Computed values

TiP (P63/mmc)
functional: r2SCAN meta-GGA
mean Bader charge (Ti): 1.52 e
mean Bader charge (P): -1.52 e

CaSn5Te6 (C2/m)
functional: r²SCAN + spin-orbit coupling
valence spin splitting: 0.00 meV
valence spin splitting coefficient α: 0.00 eV Å
conduction spin splitting: 0.00 meV
conduction spin splitting coefficient α: 0.00 eV Å